DFT results

cubic SrMnO3 by HSE06, on the structure from r2SCAN+U, of the electrons alone, at long wavelengths → linear birefringence 0.000, RI 2.697
BaZn3S4 in I-42m, #121 by r2SCAN, of the electrons alone, at long wavelengths → linear birefringence 0.313, RI 2.456
ZnIn3AsSe4 in R3m, #160 by r2SCAN, of the electrons alone, at long wavelengths → linear birefringence 0.016, RI 2.608
CaSn3Te4 in R3m, #160 by r2SCAN, of the electrons alone, at long wavelengths → linear birefringence 0.090, RI 5.669